Q: What does a mean-field microkinetic model on optB88-vdW//rev-vdW-DF2 (worse than guessing on published processes) give for thermal ALD of Al3Ta on Al-terminated Al3Ta(110) from TaI5, then Al(CH3)3 (doses: 10 Pa for 2 s then 100 Pa for 10 s, with 5 s purges) (remark: this model missed its lab check; growth from the precursor alone may be false; saturation is unsure, as dense layers rebuild the surface; the cycles deposit an excess of the co-reactant's metal, with solid C favoured; the co-reactant alone keeps depositing its own metal; not yet steady)?
A: The net Ta growth per cycle at 400 °C is 0.00 atoms/nm².